1. platinum zinc silicide (Pt7ZnSi2) (I4/mmm, #139), neutral Zn(Pt) defect (12-fold site), relative to the pure elements, supercell of 30 atoms: GGA-PBEsol E_f -0.67 eV
2. yttrium palladium zinc germanide (YPdZnGe2) (I-4m2, #119), neutral Zn(Pd) defect, relative to the pure elements, supercell of 25 atoms: r²SCAN+D3(BJ) (remark: doubtful: it includes the strain energy of another functional's geometry) E_f 1.54 eV
3. manganese chromium selenide (MnCr2Se4) (P-1, #2), neutral Vac(Mn) defect, relative to the pure elements, supercell of 28 atoms: GGA-PBEsol E_f 0.44 eV
4. strontium lanthanum titanium oxide (SrLaTi2O6) (I-42m, #121), neutral Vac(Ti) defect, relative to the pure elements, supercell of 40 atoms: r²SCAN E_f 4.03 eV
5. Al3P2Sb (Imm2, #44), neutral Vac(P) defect, relative to the pure elements, supercell of 54 atoms: PET-OMat-S (machine-learned potential) E_f 3.85 eV
6. yttrium thallium gallium iodide (YTl2GaI6) (R3, #146), neutral Ga(Tl) defect (site 1 of 2), relative to the pure elements, supercell of 30 atoms: GGA-PBEsol E_f 0.68 eV
7. intermetallic AuAg5In2 (Pbam, #55), neutral Vac(In) defect, relative to the pure elements, supercell of 32 atoms: r²SCAN+D3(BJ)-ATM E_f 1.00 eV
8. SiAsS, neutral As(S) defect in a sheet, relative to the pure elements, supercell of 36 atoms: HSE E_f 1.95 eV